clean copper (111) surface, reaction [C4H9S]* + Co(CO)3(NO) → [C4H9S]Co(CO)2(NO)* + CO at a full inhibitor layer of butanethiol (bound by BuSH → C4H9S* + ½ H2; 6.1 per nm²), in-plane cell area 1.48 nm² by optB88-vdW//r²SCAN+rVV10 (remark: not checked against measurements; from a constrained structure, not a true saddle) → TS energy relative to separated reactants 3.45 eV, activation barrier from the adsorbed state 3.90 eV
clean TiN(100), bis(ethylcyclopentadienyl)ruthenium adsorbed on a full inhibitor layer of diethyl disulfide (bound by Et2S2 → 2 C2H5S*; 2.8 per nm²), less one molecule per cell,, 1.78 nm² supercell, gas pressure 10 Pa by transition-state theory on optB88-vdW//r²SCAN+rVV10 (remark: not checked against measurements; with estimated vibrations) → log10 of the fractional coverage of physisorbed or chemisorbed intact molecules in equilibrium with the gas at 250 °C, not counting reactions -5.8
clean tungsten (110) surface, reaction HfCp2Cl2 → Hf(C5H5)2Cl* + Cl* (HfCp2Cl2 = dichlorobis(cyclopentadienyl)hafnium) at a full inhibitor layer of butanethiol (bound by BuSH → C4H9S* + ½ H2; 6.1 per nm²), in-plane cell area 1.48 nm² by optB88-vdW//r²SCAN+rVV10 (remark: not checked against measurements; a structure isn't fully relaxed; a surface atom is drawn up, over an unknown barrier; from a constrained structure, not a true saddle; its electronic state is in doubt) → TS energy relative to separated reactants 7.02 eV, activation barrier from the adsorbed state 7.54 eV
amorphous HfO2 with 6.7 OH per nm², HfCl4 adsorbed on a full inhibitor layer of acetylacetone (enol) (bound by Hacac + OH* → C5H7O2* + H2O; 3.3 per nm²), 1.19 nm² cell by transition-state theory on rev-vdW-DF2//r²SCAN+rVV10 (remark: not checked against measurements; one patch of a glass that a learned potential made; the adsorbed precursor has a lower state, perhaps behind a barrier; with estimated vibrations) → log10(k_des/s⁻¹) for molecular desorption at 150 °C 12.7
clean ruthenium (10-10) surface, reaction RuO4 → RuO3* + O*, in-plane cell area 0.92 nm² by rev-vdW-DF2//r²SCAN+rVV10 (remark: not checked against measurements; its electronic state is in doubt; other bonds change too; r2SCAN+rVV10's magnetism here may be an artefact) → adsorbed-product state energy with respect to the isolated reactants -6.89 eV
α-cristobalite SiO2(101) with a surface NH2 density of 4.9 nm⁻², reaction Mo(CO)6 → Mo(CO)5* + CO, 1.63 nm² supercell, gas pressure 10 Pa by transition-state theory on rev-vdW-DF2//r²SCAN+rVV10 (remark: this method missed its lab check on sticking probabilities; the slab has a lower form; the surface is metastable, as it has a lower form) → log10 of the site-normalised net rate (s⁻¹) at 150 °C, parallel reactions not considered -9.3, log10 of the site-normalised net rate (s⁻¹) at 250 °C, parallel reactions not considered -7.6, log10 of the site-normalised net rate (s⁻¹) at 350 °C, parallel reactions not considered -6.3, log10 of the site-normalised net rate (s⁻¹) at 450 °C, parallel reactions not considered -5.4